{"compound": "ScFe", "space_group": "No. 221", "method": "r2SCAN", "magnetic moment per atom [Bohr magnetons per atom]": 0.74}
{"compound": "Te2S", "space_group": "Pmc21", "method": "r2SCAN+rVV10", "magnetic moment per atom [Bohr magnetons per atom]": 0.00}
{"compound": "BaRu2O7", "space_group": "No. 40", "method": "r2SCAN", "remark": "the magnetic order is undecided", "magnetic moment per atom [Bohr magnetons per atom]": 0.20}
{"compound": "YTi4N5", "space_group": "No. 12", "method": "r2SCAN", "magnetic moment per atom [Bohr magnetons per atom]": 0.00}
{"compound": "LaNiO2", "space_group": "No. 123", "method": "r2SCAN", "magnetic moment per atom [Bohr magnetons per atom]": 0.00}
{"compound": "LiAlCr4O6", "space_group": "C222", "method": "r2SCAN+U", "magnetic moment per atom [Bohr magnetons per atom]": 0.00}
{"compound": "RbVF3", "space_group": "No. 194", "method": "r2SCAN", "magnetic moment per atom [Bohr magnetons per atom]": 0.00}
{"compound": "Y2CoTi2N5", "space_group": "No. 8", "method": "r2SCAN", "magnetic moment per atom [Bohr magnetons per atom]": 0.00}
{"compound": "InZr2SiN5", "space_group": "Pnma", "method": "r2SCAN", "magnetic moment per atom [Bohr magnetons per atom]": 0.00}
{"compound": "Y3MgSn2", "space_group": "No. 62", "method": "r2SCAN", "remark": "the magnetic order is undecided", "magnetic moment per atom [Bohr magnetons per atom]": 0.10}
{"compound": "CaMo4Au2", "space_group": "No. 65", "method": "r2SCAN", "magnetic moment per atom [Bohr magnetons per atom]": 0.00}
{"compound": "TaSi", "space_group": "No. 63", "method": "r2SCAN", "magnetic moment per atom [Bohr magnetons per atom]": 0.00}
{"compound": "Co3WN5", "space_group": "No. 8", "method": "r2SCAN", "magnetic moment per atom [Bohr magnetons per atom]": 0.00}
{"compound": "BaIr5B3", "space_group": "No. 69", "method": "r2SCAN", "magnetic moment per atom [Bohr magnetons per atom]": 0.00}
{"compound": "Ba2PdThO6", "space_group": "No. 148", "method": "r2SCAN", "magnetic moment per atom [Bohr magnetons per atom]": 0.00}
{"compound": "Ca3Ni5", "space_group": "No. 194", "method": "r2SCAN", "magnetic moment per atom [Bohr magnetons per atom]": 0.12}
{"compound": "Fe3CoRh2", "space_group": "P-3m1", "method": "r2SCAN+rVV10", "magnetic moment per atom [Bohr magnetons per atom]": 2.26}
{"compound": "Cd2Sc2O5", "space_group": "No. 31", "method": "r2SCAN", "magnetic moment per atom [Bohr magnetons per atom]": 0.00}
{"compound": "calcium carbonate", "space_group": "No. 19", "method": "r2SCAN", "magnetic moment per atom [Bohr magnetons per atom]": 0.00}
{"compound": "VPd5", "space_group": "C2/m", "method": "r2SCAN", "magnetic moment per atom [Bohr magnetons per atom]": 0.29}
{"compound": "Si3BP5", "space_group": "P63/mmc", "method": "r2SCAN+rVV10", "magnetic moment per atom [Bohr magnetons per atom]": 0.00}
{"compound": "Ru2Pd3Sb5", "space_group": "No. 11", "method": "r2SCAN+rVV10", "magnetic moment per atom [Bohr magnetons per atom]": 0.00}
{"compound": "CuHfO3", "space_group": "No. 4", "method": "r2SCAN", "magnetic moment per atom [Bohr magnetons per atom]": 0.00}
{"compound": "KFe2(HSeO3)(SeO3)3", "space_group": "No. 3", "method": "r2SCAN+U", "magnetic moment per atom [Bohr magnetons per atom]": 0.00}